Calculated properties

Compound & Space group & Case & expt. & Method & Remark & Result \\
\hline
yttrium palladium zinc silicide Y2Pd4ZnSi3 & P-4m2 & neutral native Y interstitial (Y(i)), 30-atom cell & - & DFT-r2SCAN & - & density of electronic states g(E) within roughly 0.4 eV on either side of the Fermi level 0.415 states/eV per atom \\
SrHSBr & P63mc & (11-20) surface, 11.7 Å film & - & DFT (LDA) & - & ionisation energy 5.96 eV \\
CuBSSe & Cc & - & - & DFT-HSE06 & - & calculated band-gap energy 2.37 eV \\
In2S2Se(001) slab & C2/c & 14.9 Å film & - & DFT-HSE06 & - & CBM depth below vacuum 5.42 eV \\
AgAuCuSn & - & (010) film, about 9 Å thick (on the ordered crystal's own axes), with In for the outermost Ag & - & MGGAC & - & density of electronic states g(E) within roughly 0.2 eV on either side of the Fermi level 0.365 states/eV per atom \\
intermetallic Ta2Nb2Mn & I4/mmm & substitutional Sc on the Ta site (Sc(Ta)), 1 in 10 & - & r2SCAN+SOC & - & density of electronic states g(E) within roughly 0.4 eV on either side of the Fermi level 0.932 states/eV per atom \\
calcium zinc indium nitride Ca3ZnIn4N4 & I4mm & - & - & PET-OMAD-S (machine-learned potential) & - & ω_max(Γ) of the simulation cell 647.1 1/cm \\
ZrO2 & C2/m & (110) surface, 9.0 Å film & bulk ZrO2 (phase not stated): band gap 5.8 eV (indirect) & TASK & - & calculated band-gap energy 5.48 eV \\
intermetallic CoAl12(001) slab & Im-3 & 11.1 Å film & - & DFT-HSE06 & - & work function Φ 4.04 eV \\
indium gallium nitride In4Ga3N7 & I-4m2 & - & - & DFT-PBEsol & - & E_f -0.20 eV atom⁻¹ \\
hafnium zirconium titanium nitride Hf3Zr2TiN6 & P-3m1 & substitutional S on the N site (S(N)) (site 2 of 3), 1 in 24 & - & DFT-HSE06 & - & density of electronic states g(E) within roughly 0.4 eV on either side of the Fermi level 0.260 states/eV per atom \\
ilmenite NiTiO3 & R-3 & - & - & GW (G₀W₀@r2SCAN) & not the ground state & calculated largest eigenvalue gap in the neighborhood of the Fermi level 3.795 eV; calculated HOMO-LUMO gap 3.795 eV \\